| formula | space group | method | remark | electron effective mass m* [mₑ] |
|---|---|---|---|---|
| K2Li4LuScSb4 | C2/m | r²SCAN | doubtful | 0.57 |
| cesium thorium iodide Cs₂ThI₆ | Fm-3m, no. 225 | HSE06 | - | 0.99 |
| Bi2S2Te | R-3m | optB86b-vdW | - | 0.16 |
| beryllium copper gallium selenide BeCuGaSe₃ | Cm, no. 8 | PBEsol+U | - | 0.13 |
| potassium cadmium tin sulfide K₂CdSnS₄ | I-4, no. 82 | HSE06 | - | 0.35 |
| ScMoO4F | C2/m | LDA | doubtful | 1.61 |
| SrSiF | C2/m, no. 12 | GGA-PBEsol | doubtful | 0.29 |
| Na2TiTeO6 | R-3 | r2SCAN+D3(BJ)-ATM | - | 0.61 |